Compound  Case  Theory  Remark  Result
Ru/o-Hf₀.₅Zr₀.₅O₂/Ru stack in short circuit ((111)-oriented Pca2_1 film, (0001)-oriented metal)  thickness: 6 cation planes, alloy: ordered, electrodes: hcp Ru strained to the film, model: abrupt single-domain, P reference: cubic fluorite, top interface: +1/2 O per outermost cation, P direction: bottom to top  TASK on r2SCAN+rVV10 geometries  the same calculation in HSE06 missed its lab check  φBn at the interface where P points from the electrode into the film 2.27 eV; φBn at the interface where P points from the film into the electrode 2.88 eV; hole injection barrier at the electrode from which the polarization points away 3.07 eV; depth of the valence-band maximum below the electrode Fermi level (P toward the interface) 2.46 eV
amorphous InGaZnO₄ generated with a cooling rate of 3 K/ps  In atom (neighbours O at 2.07, 2.19, 2.22, 2.29 and 2.38 Å; nearest metal Ga at 2.84 Å; 1.95 Å from the defect) with the most spin in its sphere at an O vacancy (charge +1; the missing O was bonded to 1 In, 1 Ga and 1 Zn; nearest metals Ga at 1.6 Å, Zn at 1.8 Å, In at 2.0 Å, Zn at 3.4 Å and In at 3.4 Å)  HSE06 on r2SCAN geometries  not checked against measurements; a learned potential made the glass; this method's Ga and In couplings were 30 to 70% too small in two measured radicals; the isotropic part lacks core polarization; this form is never the stable one in HSE06  Fermi contact term for ¹¹⁵In 2605 MHz; ¹¹⁵In HFCC (smallest-magnitude principal component) 2543 MHz; second-strongest principal hyperfine coupling to the indium-115 nucleus 2545 MHz; ¹¹⁵In HFCC (largest-magnitude principal component) 2728 MHz
reaction of MoO₂Cl₂ with CH₃OH to form MoO₂(CH₃O)Cl and HCl in the gas phase  -  ωB97X-D3(BJ)  -  entropy of activation at 298 K and 1 bar (singlet pathway, from separated reactants) -159.4 J/(mol K); zero-point vibrational energy contribution to the enthalpy of activation from separated reactants along the singlet path -9.2 kJ mol⁻¹
alpha-Sb₂Te₃  interstitial silicon  r2SCAN+rVV10  -  Q_Bader(Si), q = +2 0.62 e
surface reaction AlHF₂_ads → AlHF_ads + F_ads on NiAl(110), Al/Ni termination  -  optB88-vdW//rev-vdW-DF2  the same calculation in rev-vdW-DF2 missed its lab check  activation energy (Ea) relative to the adsorbed reactant state 0.90 eV; energy of the activated complex relative to the reactant in the gas phase -0.95 eV
C interstitial at the asymmetric Σ33 (2̄ 1̄3 5)/(3̄ 3̄ 2) grain boundary in bcc Mo (misorientation angle 33.6°)  site no. 40 of 76 in order of increasing energy from a machine-learning potential, 0.72 solutes per nm²  PBEsol  not checked against measurements  segregation energy E_seg, referenced to the lowest-energy site in bulk Mo (negative means segregation is favorable) -1.05 eV
single Na atom on free-standing ML 1H-WSe₂ with one empty Se column  activated state for permeation through the membrane  r2SCAN+rVV10  -  energy required to deform the sheet 4.06 eV
h-BN  interstitial aluminum  r2SCAN+rVV10 with HSE06 band edges  a lower state may be missing; an unsure finite-size correction; such peaks were too low in GaN  emission peak energy for radiative electron capture in charge state +3 2.53 eV
MoN(PF3)2 adsorbed on Mo/N-terminated β-Mo2N(001)  -  optB88-vdW//rev-vdW-DF2  the same calculation in rev-vdW-DF2 missed its lab check  formation energy relative to Mo(s), HF(g), PH₃(g), NH₃(g) and H₂(g) -4.98 eV
initially bare amorphous HfO2, after replacing 0.8 O per nm² by S  1.20 nm² cell  RPBE//r2SCAN+rVV10  one patch of a glass that a learned potential made  vacuum potential energy step change from the unmodified surface, relative to the deep-slab potential 0.07 eV
amorphous mixed oxide of indium, gallium and zinc in the atomic proportions 1:3:6  O atom (neighbours Ga at 1.92 Å (which has 4 O), Zn at 1.99 Å (4 O), Zn at 2.01 Å (4 O), Zn at 2.07 Å (4 O); 2.55 Å from the defect) at an O vacancy (charge +2; the missing O was bonded to 4 Zn; nearest metals Zn at 2.2 Å, Zn at 2.3 Å, Zn at 2.5 Å, Zn at 2.6 Å and Zn at 2.7 Å), 1 eV smearing, energy calibration from the experimental ZnO peak position  r2SCAN with half a core hole  such values missed their lab check; a learned potential made the glass  onset energy of the oxygen K-edge NEXAFS spectrum at the 0.25 Mb level 531.94 eV; centre of gravity of the oxygen K-edge X-ray absorption spectrum over 528–548 eV 538.88 eV; E_peak (O K-edge XAS, peak 1 of 3) 535.2 eV; O K-edge NEXAFS peak energy (2nd peak out of 3) 538.1 eV; O K-edge absorption peak energy (3rd of 3 peaks) 542.2 eV
In-Zn-O in the amorphous phase (In:Zn at. ratio 1:3)  metal atom (of those within 4 Å) whose 1s level changes most at an O vacancy (charge +2)  LAK on r2SCAN geometries  such values missed their lab check; a learned potential made the glass; some sites include a lasting rearrangement of the glass  ⁶⁷Zn QCC magnitude (C_Q), avg. of 15 sites where the metal is Zn 38.0 MHz; smallest magnitude of C_Q = e²qQ/h for ⁶⁷Zn among 15 sites where the species is Zn 14.8 MHz; ⁶⁷Zn C_Q magnitude (max of 15 Zn sites) 58.4 MHz; 1σ spread in the magnitude of C_Q(⁶⁷Zn) across 15 Zn sites 16.7 MHz; size of the quadrupole coupling C_Q of ⁶⁷Zn (mean over the 7 sites where it's bonded to 3 O) 54.4 MHz; size of the quadrupole coupling C_Q of ⁶⁷Zn (mean over the 8 sites where it's bonded to 4 O) 23.7 MHz
polar orthorhombic (Pca21) HfO2 with La on 6.25% of the cation sites and compensating vacancies on 1.56% of the O sites  (001) film at +3% biaxial strain, one quasi-random Hf30La2O63 cell  LDA  not checked against measurements  a-axis lattice parameter 5.368 Å; lattice constant b 5.153 Å; c-axis length 4.951 Å
ZrO₂:La (Pca2₁, 12.5% cation-site substitution, 3.12% of O sites vacant for charge balance)  mechanically free, single Zr₂₈La₄O₆₂ SQS, monodomain, long axis as 1, polarization as 3, sign of P taken from the fluorite reference  LDA  not checked against measurements; the polar phase is strongly distorted  elastic constant C44 61 GPa; elastic constant C55 60 GPa; elastic constant C66 78 GPa
gas-phase dissociative ionization e⁻ + Se(tBu)Cl → SeCl + tBu⁺ + 2 e⁻  -  ωB97M-V//ωB97X-D3(BJ)  not checked against measurements  Eth (thermochemical, 0 K) 9.12 eV
amorphous In-Zn oxide (In:Zn = 1:2)  Zn atom (bonded to 4 O; 3.58 Å from the defect) at interstitial H (charge -1; as H on metal; nearest metals Zn at 1.6 Å, In at 2.0 Å, Zn at 2.3 Å, Zn at 2.8 Å and In at 3.3 Å)  r2SCAN  such values missed their lab check; a learned potential made the glass; usually not the lowest form at this charge  zinc-67 quadrupolar coupling C_Q 23.5 MHz; quadrupole asymmetry parameter η 0.49